First-principles data

r2SCAN predicts that EuMg2Au2 in I4/mmm has a formation energy from the elements of -0.7 eV per atom. HSE06 predicts that TiMg2O4 in I4/mmm, tetragonal has a calculated VBM–CBM gap of 3.2 eV. vdW-DF2 gives Sc3SbTe2 in C2/c (remark: doubtful: it includes the strain energy of another functional's geometry) a ΔE relative to the Immm configuration of -0.749 meV/atom. optB88-vdW predicts that IrCo2TiSi5 in P3m1, trigonal has a D(E) averaged from about 0.2 eV below to about 0.2 eV above E_F of 0.558 states/eV per atom. EV93 predicts that V4Nb in R-3m has a calculated VBM–CBM gap of 0.0 eV. MACE-MPA-0 (machine-learned potential) predicts that BiPbIn3 in P21/m, monoclinic (remark: doubtful) has a volume of 29 Å³/atom. PET-OMat-S (machine-learned potential) gives Ni4Pt3PdMn6 in P1, triclinic (remark: not the ground state) a frequency of the lowest Γ-point optical mode (negative values denote imaginary frequencies) of 73.22 cm^-1. r2SCAN gives AuCuK2Cl6 in I4/mmm, tetragonal (remark: doubtful: two programs disagree under PBEsol) a calculated VBM–CBM gap of 0.2 eV. PBEsol predicts that NiAs-type MgTe in P63/mmc has an electron effective mass of 0.28 mₑ. HSE06 predicts that CuLaGe in P-6m2, hexagonal has a D(E) averaged from about 0.2 eV below to about 0.2 eV above E_F of 0.409 states/eV per atom and an avg. Fermi velocity v_F of 2.986 10⁵ m/s. rMS-RPBEl gives Ba2Nb5O9 in P4/mmm (+3% biaxial strain in the (001) plane, other dimensions held) a D(E) averaged from about 0.4 eV below to about 0.4 eV above E_F of 0.199 states/eV per atom. PBEsol predicts that Zn3CdS3Te in R3m, rhombohedral has a hole effective mass (harmonic mean over directions) of 0.299 mₑ. PBEsol gives NiRhV2 in P4/mmm, tetragonal a D(E) averaged from about 0.2 eV below to about 0.2 eV above E_F of 1.141 states/eV per atom, an avg. Fermi velocity v_F of 3.249 10⁵ m/s, a G_Hill of 86.65 GPa, a VRH Young's modulus of 231.8 GPa, an elastic modulus C11 of 407.3 GPa and an elastic modulus C12 of 104.6 GPa. r2SCAN predicts that Au5HfY4 in P4/mmm, tetragonal (cell parameters taken from Y4HfRh5) has a D(E) averaged from about 0.2 eV below to about 0.2 eV above E_F of 0.683 states/eV per atom. optB88-vdW predicts that Al3Pd4La2Si in P-4m2, tetragonal (+2.4% (100) biaxial strain, out-of-plane dimension fixed) (remark: doubtful) has a D(E) averaged from about 0.2 eV below to about 0.2 eV above E_F of 0.634 states/eV per atom. HSE06+D3 predicts that Sn4H6Cl10Si4 in P-1, triclinic has a ρ_calc of 2.374 g/cm³, an average nearest-neighbour interatomic distance of 1.904 Å, a lattice constant a of 6.998 Å, a lattice constant b of 9.674 Å, a length of lattice vector c of 10.17 Å and an average Sn-site bond length (first coordination sphere) of 1.706 Å.